Task: estimate the r2SCAN meta-GGA result for the LaSi/Si (001) interface, with segregated Sn.
Answer: areal energy density of the interface 0.51 J/m2

Q: What does r2SCAN meta-GGA give for YPt2 on AlGaN2(000-1)?
A: The areal energy density of the interface is 1.38 J/m2.

Task: estimate the r2SCAN meta-GGA result for a-ZrO2 covered by Fe3Zr (remark: a learned potential made the glass).
Answer: separated-electrode WF 3.457 eV and rigid work of separation 3.429 J/m2

Q: What does r2SCAN+rVV10 give for the tetragonal CdSnP2 (101)/tetragonal CuInSe2 (101) interface, coincidence cell 2 (remark: this method missed its lab check)?
A: The valence band offset of the film with respect to the substrate is -0.03 eV and the conduction band offset of the film with respect to the substrate is 0.79 eV.